Calculated properties

crystal  case  theory  remark  photon energy of the 5th of 5 absorption maxima at the oxygen K edge [eV]
low-density amorphous structure of InGaZnO$_{4}$ at 4.75 grams per cubic centimetre  O atom (neighbours Zn at 1.87 Å (which has 3 O), In at 2.09 Å (5 O), In at 2.10 Å (5 O)), quenched structure 4, no defects, broadening of 1 eV, energy axis shifted so the ZnO peak matches experiment  r²SCAN with half a core hole  such values missed their lab check; a learned potential made the glass  541.3